With r2SCAN+rVV10, we obtain for Y2AgTe (space group Cmcm) a heat of formation of -0.93 eV per atom. With r2SCAN, we obtain for Cs2BaCu3F12 (space group C2/m) a heat of formation of -2.51 eV per atom. Calculations on LaAuGa3 (space group I-4m2) with r2SCAN yield a density of states at the Fermi level with spin-orbit coupling of 0.26 per eV per atom. With r2SCAN+SOC, we obtain for CaAlF5 (space group P21/c) an Eg (r2SCAN+SOC) of 8.22 eV. Calculations on LiCd2IO6 (space group R-3) with r2SCAN+SOC yield a magnitude of the valence-band spin splitting of 0.00 meV, an α (VB spin splitting) of 0.00 eV Å, a conduction-band spin splitting of 0.00 meV and a spin-splitting parameter α of the conduction band of 0.00 eV Å. Calculations on Sr2Pt4As2P (space group I-4m2) with r2SCAN yield an atomic volume of 19.9 Å³/atom. With r2SCAN+rVV10, we obtain for Au2Br3Cl (space group P-1) a mean Bader atomic volume of gold of 22.8 Å^3, a mean Bader atomic volume of bromine of 29.7 Å^3 and a mean Bader atomic volume of chlorine of 29.4 Å^3. Calculations on Na2CePrS4 (space group P2/m) with r2SCAN yield a total magnetization excluding the 4f moments of praseodymium of 1 μB per formula unit and a μ0M excluding Pr 4f moments of 0.058 T.